Q: What does vdW-DF-cx give for Al2S3 (space group Cc) (on the lattice of Al2Se3)?
A: The hole mass (harmonic mean over directions) is 1.871 m_e.

Q: What does GFN1-xTB (tight binding) give for Sn$_2$Si (space group Imma) (uniaxial [010] strain of +1%, laterally clamped)?
A: The energy relative to the unstrained cell is 0.879 meV/atom and the uniaxial stress, positive in tension is 0.988 GPa.

Q: What does PBE give for Co$_2$Ni$_2$SiGe (space group P-6m2) (P = 6 GPa)?
A: The volume is 11.0 Å³/atom.

Q: What does PBEsol give for AgP$_2$ (space group P2$_1$/c) (+2% biaxial (001) strain at constant perpendicular cell length)?
A: The hole mass (harmonic mean over directions) is 0.284 m_e, the energy relative to the unstrained cell is 7.721 meV/atom and the mean in-plane stress, positive in tension is 3.218 GPa.